Simulation summary

Sc2VIr5B2 [P4/mbm] by DFT (r2SCAN) -> modulus of rigidity 121 GPa, modulus of elasticity in tension 314 GPa
α-Ni2SiO4 by DFT (r2SCAN) -> modulus of rigidity 80 GPa, modulus of elasticity in tension 206 GPa [expt.: shear modulus 80.7 GPa (olivine, single crystal, 298 K, Hill average of single-crystal constants, Brillouin scattering)]
Sr2CuN2 [I4/mmm] by DFT (r2SCAN) -> modulus of rigidity 36 GPa, modulus of elasticity in tension 93 GPa
beta-Li2TiO3 by DFT (r2SCAN) -> modulus of rigidity 80 GPa, modulus of elasticity in tension 196 GPa
ScHf4TaGe4 [P4/m] by DFT (r2SCAN) -> modulus of rigidity 90 GPa, modulus of elasticity in tension 222 GPa
Y4Mg3In [Im-3m] by DFT (r2SCAN) -> modulus of rigidity 30 GPa, modulus of elasticity in tension 75 GPa
Y12Co5Ga [Immm] by DFT (r2SCAN) -> modulus of rigidity 31 GPa, modulus of elasticity in tension 79 GPa
Ti6Tl2O [I4/mmm] by DFT (r2SCAN) -> modulus of rigidity 51 GPa, modulus of elasticity in tension 136 GPa
Sr2Au17 [R-3m] by r²SCAN+rVV10 -> modulus of rigidity 20 GPa, modulus of elasticity in tension 58 GPa
LuHfN2 [R-3m] by DFT (r2SCAN) -> modulus of rigidity 179 GPa, modulus of elasticity in tension 429 GPa
Zn8OsTa7O28 [P1] by DFT (r2SCAN) -> modulus of rigidity 56 GPa, modulus of elasticity in tension 146 GPa
KNi4Sb2 [R-3m] by DFT (r2SCAN) -> modulus of rigidity 16 GPa, modulus of elasticity in tension 45 GPa
Ca2Pd4As3 [I-4m2] by DFT (r2SCAN) -> modulus of rigidity 25 GPa, modulus of elasticity in tension 69 GPa
LaMg6Ge2 [P4/mmm] by DFT (r2SCAN) -> modulus of rigidity 35 GPa, modulus of elasticity in tension 85 GPa
Zr3TlO [Cmcm] by DFT (r2SCAN) -> modulus of rigidity 47 GPa, modulus of elasticity in tension 125 GPa
Be5Te3Se2 [I-4m2] by DFT (r2SCAN) -> modulus of rigidity 47 GPa, modulus of elasticity in tension 114 GPa